Simulation summary

At the DFT (PBE) level, TaNb2CP2 [Cm] shows a near-Fermi-level density of states (DOS, window half-width ≈ 0.2 eV) of 0.617 states/eV per atom.

At the DFT (PBE) level, AuNiSn2 [P-6m2] shows a mean atomic volume of 20.4 Å3/atom.